Calculated properties

isolated slab with 6 metal-atom layers built from bulk ferroelectric Pca21 ZrO$_2$ in the (001) orientation, [001] polar axis, 1×2 in-plane cell, 2 × (OH⁻ added to the positive side, H⁺ to the negative side), 2 × Zr→Sc substitution and 1 × O vacancy in each 53 Å² cell, dopants at mid-thickness by r2SCAN+rVV10 (remark: not checked against measurements; the doped film is only metastable; includes a lasting rearrangement of the host) -> site-averaged scandium effective coordination number 5.8, average bond length around scandium 2.136 angstrom, average net Bader charge per Sc atom 2.11 e, nearest-neighbor Sc–Sc distance 3.33 angstrom, minimum distance r$_{min}$ from Sc to the O vacancy site 2.05 angstrom, mean Δ(bond vector) far from dopants 0.14 angstrom